First-principles data

| Formula | Case | Method | Remark | Shortest Si–Br bond length [angstrom] | Length of the longest silicon–bromine bond [angstrom] | d(Si–O_surf) [angstrom] | Δz above the uppermost heavy atom of the adsorbate-free surface [angstrom] |
|---|---|---|---|---|---|---|---|
| bare (1̄11) surface of monoclinic ZrO₂ | Si atom (in Br3Si; bonded to 3 Br, and to O of the surface) of reacted SiBr4 (split into Br3Si (on O and Zr) and Br (on Zr)), coverage 0.75 per nm² | r²SCAN+rVV10 | other products may be lower | 2.18 | 2.23 | 1.59 | 1.7 |